| Formula | Space group | Case | Functional | Remark | Result | experiment |
|---|---|---|---|---|---|---|
| thorium rhenium boride ThReB₄ | Cmmm, orthorhombic | (010)-oriented surface, 4.8 Å film | r²SCAN+SOC | doubtful: it includes the strain energy of another functional's geometry | E_surf 2.49 J/m^2 | - |
| manganese disulfide (MnS₂) | P1̄, triclinic | - | PBE | doubtful: the gap is so narrow that the bands may be inverted | effective mass of electrons 4.12 mₑ | - |
| MgZrRuIn intermetallic | P4mm, tetragonal | (110)-oriented surface, 11.6 Å film | optB88-vdW | - | density of states N(E) averaged over approximately EF ± 0.2 eV 0.706 states/eV per atom | - |
| ordered Li₃OCl₀.₅Br₀.₅ | P4/mmm, tetragonal | neutral bromine on the chlorine site, 40-atom cell, from the pure elements | WC | doubtful: it includes the strain energy of another functional's geometry | energy of formation 0.48 eV | - |
| rock-salt barium sulphide | Fm3̄m, cubic | - | HSE06 | - | calculated widest band gap in the vicinity of the Fermi level 3.008 eV; calculated energy separation between the highest filled and lowest empty states 3.008 eV | band gap = 3.81 eV (NaCl type, single crystal, 2 K, indirect, X conduction band to Gamma valence band) |
| yttrium scandium indium nitride YScInN₃ | - | slab cut parallel to the (010) plane, about 7 Å thick (on the ordered crystal's own axes), with Al for the outermost Y | PBE | - | mean nearest-neighbour distance 2.173 angstrom; thickness between the outermost atoms 4.656 angstrom; dNN between a substituted site and the rest of the film 1.979 angstrom | - |
| MgCd3Zn2S6 | C2 | - | PBEsol | - | mean electronic dielectric constant ε∞ 5.809; n∞ (orientational average) 2.410 | - |
| AgAl intermetallic | R3̄m, rhombohedral | neutral vacant silver site, 32-atom cell | LDA (VWN) | - | density of states N(E) averaged over approximately EF ± 0.4 eV 0.354 states/eV per atom | - |
| iron nickel gallium nitride Fe₂NiGaN | P4/mmm, tetragonal | - | LDA | doubtful: it includes the strain energy of another functional's geometry | mixing energy relative to Fe₃GaN and Ni₃GaN in the Pm3̄m structure 63.49 meV per atom | - |
| AlSb | F-43m | neutral Al vacancy, 32-atom cell | HSE06 | doubtful: the moment doesn't fit the electron count, so bands are partly filled on this k-mesh | total magnetization of the cell 0.749 Bohr magnetons; largest on-site spin moment 0.075 Bohr magnetons | - |
| ordered AlAs₀.₇₅Sb₀.₂₅ | R3m, rhombohedral | (112̄0)-oriented surface, 8.3 Å film | PBE | - | mean nearest-neighbour distance 2.489 angstrom; film thickness t from the outermost nuclear positions 7.358 angstrom; shortest interatomic distance 2.451 angstrom | - |
| NiRhCuAl | Pmm2 | (110) surface, 6.4 Å film | r²SCAN | - | vacuum work function 4.88 eV | - |